Simulation summary

crystal  space group  functional  near-Fermi-level density of states (DOS, window half-width ≈ 0.2 eV) [states/eV per atom]
YB<sub>6</sub>  #221  SCAN  0.116